Within SevenNet-l3i5 (machine-learned potential), S replacing F in strontiofluorite (SrF2) (1 in 16) is found to have a substitution energy of 6.6 eV.

Within PW91, AlAuPt10P2 [Pmmm, orthorhombic] (remark: doubtful) is found to have a N(E) within ~0.4 eV of E_F of 0.454 states/eV per atom.

A nanosheet of PtSnNbSe2S4 was studied in optB88-vdW (remark: doubtful), where its N(E) within ~0.4 eV of E_F equals 0.406 states/eV per atom.

Sc2YN3 [P-3m1, trigonal] was studied in MACE-MPA-0 (machine-learned potential), where its ΔH_f equals -1.8 eV per atom.

When Y2O3 (Ia-3) is measured, the band gap is 5.6 eV (approximate). Within DFT-LDA, Y2O3 [R-3c, rhombohedral] is found to have a theoretical direct gap E_g,dir of 4.585 eV.

A neutral Ge-on-Fe antisite in Fe3Ge [Pm-3m] (32-atom cell) was studied in GGA-PBE, where its N(E) within ~0.4 eV of E_F equals 0.920 states/eV per atom, its spin polarization ratio near the Fermi energy equals -39.02 %, its total spin moment per cell equals 47.17 μB and its maximum local spin moment equals 2.336 μB.

Within GGA-PBE, the (010) surface of AlNbO4 [Cmmm] (6.5 Å film) (remark: doubtful: it includes the strain energy of another functional's geometry) is found to have a specific surface energy of 0.2 J/m^2.

Ga5In3As8 [Amm2, orthorhombic] was studied in PET-OMAD-S (machine-learned potential), where its volume equals 25 Å³/atom.